According to the RPA on the volume (on r2SCAN's orbitals), tetragonal Pt2Th (I4/mmm, No. 139) has an equilibrium volume V0 within the random phase approximation (RPA) of 20.92 Å3/atom.

At the the RPA on the volume (on r2SCAN's orbitals) level, cubic Mg6SiO8 (Fm-3m, No. 225) shows an equilibrium volume V0 within the random phase approximation (RPA) of 9.54 Å3/atom.

According to the RPA on the volume (on r2SCAN's orbitals), orthorhombic Al2MgSiN4 (Pmn2_1, No. 31) has an equilibrium volume V0 within the random phase approximation (RPA) of 10.61 Å3/atom.

At the the RPA on the volume (on r2SCAN's orbitals) level, tetragonal In2BeTe4 (I-4, No. 82) shows an equilibrium volume V0 within the random phase approximation (RPA) of 31.32 Å3/atom.

At the the RPA on the volume (on r2SCAN's orbitals) level, orthorhombic ZnCdMg2S4 (Pmn2_1, No. 31) shows an equilibrium volume V0 within the random phase approximation (RPA) of 22.30 Å3/atom.

According to the RPA on the volume (on r2SCAN's orbitals), In2GeS (I-42d) has an equilibrium volume V0 within the random phase approximation (RPA) of 27.15 Å3/atom.

At the the RPA on the volume (on r2SCAN's orbitals) level, monoclinic Th2C2Sb (C2/c, No. 15) shows an equilibrium volume V0 within the random phase approximation (RPA) of 21.82 Å3/atom.

According to the RPA on the volume (on PBEsol's orbitals), trigonal NaK2Cl3 (P-3m1, No. 164) has an equilibrium volume V0 within the random phase approximation (RPA) of 27.87 Å3/atom.